{"compound": "orthorhombic CSi9", "space_group": "Imm2", "method": "HSE06", "remark": "doubtful: it includes the strain energy of another functional's geometry", "heat of formation [eV/atom]": 0.12}
{"compound": "rhombohedral K5AuAs2", "space_group": "R-3m", "method": "PBEsol", "min. optical phonon freq. at Γ (imag. as negative) [cm-1]": 48.96}
{"compound": "HfZnNi", "space_group": "I4mm", "method": "PBEsol", "near-Fermi-level density of states (DOS, window half-width ≈ 0.2 eV) [states/eV per atom]": 0.629, "average Fermi velocity [10⁵ m/s]": 2.495, "modulus of rigidity (Hill average) [GPa]": 38.52, "Hill-averaged Young's modulus [GPa]": 106.3, "elastic stiffness coefficient c11 [GPa]": 166.2, "elastic stiffness coefficient c12 [GPa]": 134.3}
{"compound": "pyrite-type SiN2", "method": "r2SCAN-L", "calculated band-gap energy [eV]": 5.40}
{"compound": "ZrSnS2Te2", "space_group": "P3m1", "system": "+1.5% uniaxial strain along [11-20], other dimensions held", "method": "LDA", "near-Fermi-level density of states (DOS, window half-width ≈ 0.2 eV) [states/eV per atom]": 0.229, "strain energy [meV atom⁻¹]": 1.693, "uniaxial stress (tension positive) [GPa]": 1.270}
{"compound": "rhombohedral Pb3CdSe2Te2", "space_group": "R3m", "method": "r2SCAN", "V/N [Å3/atom]": 30.3}
{"compound": "tetragonal BaPt2B2C", "space_group": "I4/mmm", "method": "HSE06", "remark": "doubtful: it includes the strain energy of another functional's geometry", "heat of formation [eV/atom]": -0.42}
{"compound": "monoclinic Ba2La2O2SeS2", "space_group": "C2/m", "method": "r2SCAN", "remark": "doubtful: two programs disagree under PBEsol", "orientationally averaged effective hole mass (harmonic average) [m_0]": 1.013}